Simulation summary

1. unsupported (100) nanosheet comprising 6 cationic layers of orthorhombic Pca21-HfO2, polar axis along c, 1×2 cell, no passivation, 1 Hf replaced by Nb and 1 O replaced by N per 51 Å² cell, dopants in the second cation layer from the surface: r²SCAN+rVV10 (remark: not checked against measurements; the doped film is only metastable) min. Nb–N dist. 1.92 Å, average change in host bond vectors far from the dopant sites 0.01 Å